Computed values

Crystal	Space group	Functional	Remark	Result
CsRbCaH4	I4mm	r2SCAN	-	c13 7.46 GPa; c33 31.83 GPa; c44 7.89 GPa; νH 0.229; speed of sound (longitudinal, polycrystalline) 3.423 km s⁻¹; transverse wave speed cT in a polycrystalline solid 2.030 km s⁻¹
Sc3InAl2N6	P-3m1	PBEsol	-	c13 101.4 GPa; c33 449.3 GPa; c44 116.8 GPa; νH 0.248; speed of sound (longitudinal, polycrystalline) 8.800 km s⁻¹; transverse wave speed cT in a polycrystalline solid 5.095 km s⁻¹
lithium ruthenium bismuth oxide (LiRuBi2O6)	R3	PBEsol	not the ground state	c13 36.84 GPa; c33 86.64 GPa; c44 38.19 GPa; highest spin moment of any atom 1.391 Bohr magnetons; νH 0.285; speed of sound (longitudinal, polycrystalline) 3.847 km s⁻¹
scandium silver sulfide (ScAgS2)	P3m1	HSE06	-	c13 51.15 GPa; c33 120.0 GPa; c44 13.97 GPa; νH 0.351; speed of sound (longitudinal, polycrystalline) 4.883 km s⁻¹; transverse wave speed cT in a polycrystalline solid 2.341 km s⁻¹
intermetallic AgPt2Zn	I-4m2	PBEsol	-	c13 179.0 GPa; c33 234.1 GPa; c44 74.04 GPa; unscreened plasma energy averaged over polarisation directions 5.240 eV; in-plane Drude plasma frequency 4.810 eV; intraband plasma frequency ωp (E ∥ c) 6.008 eV
TaGa2Al	I-4m2	PBEsol	-	c13 61.42 GPa; c33 290.7 GPa; c44 94.16 GPa; unscreened plasma energy averaged over polarisation directions 2.212 eV; in-plane Drude plasma frequency 2.303 eV; intraband plasma frequency ωp (E ∥ c) 2.019 eV
rubidium gold chloride (Rb2AuCl)	P4/mmm	PBEsol	-	c13 10.36 GPa; c33 37.50 GPa; c44 10.26 GPa; νH 0.251; speed of sound (longitudinal, polycrystalline) 2.444 km s⁻¹; transverse wave speed cT in a polycrystalline solid 1.409 km s⁻¹
SnCdSeO6	P312	LDA+U	-	c13 78.32 GPa; c33 154.8 GPa; c44 37.12 GPa; νH 0.330; speed of sound (longitudinal, polycrystalline) 5.747 km s⁻¹; transverse wave speed cT in a polycrystalline solid 2.897 km s⁻¹